With r²SCAN+rVV10, we obtain for a (11-20) slab of KNCO in R3m, rhombohedral (slab thickness = 6.2 Å) a surface energy σ of 0.25 J/m2.
With PET-OMat-S (machine-learned potential), we obtain for the (10-11) surface of Ni3Cu2 in R-3m (8.5 Å film) a surface energy σ of 2.08 J/m2.
Calculations on a (010) slab of YNiGa in Pnma, orthorhombic (slab thickness = 8.5 Å) with DFT-HSE06 (remark: doubtful: it includes the strain energy of another functional's geometry) yield a surface energy σ of 1.38 J/m2.
With DFT-PBEsol, we obtain for a (100) slab of Fe5Pd7 in C2/m, monoclinic (slab thickness = 19.8 Å) a surface energy σ of 2.37 J/m2.